## amorphous InGaZnO4 of low density (5.24 g/cm³), O atom (bonded to 4 In; 3.52 Å from the defect) at an O vacancy holding two H (charge 0; as two H on metals; the missing O was bonded to 2 In and 2 Zn; nearest metals In at 1.9 Å, In at 2.2 Å, Zn at 2.3 Å, Zn at 2.3 Å and Ga at 3.4 Å)
r2SCAN results
remark: not checked against measurements; a learned potential made the glass; with the core hole its sign may differ
initial-state chemical shift of the O 1s binding energy from its mean in the defect-free film: -0.27 eV
O 1s binding energy shift without final-state effects, relative to the same atom in the absence of the defect: 0.03 eV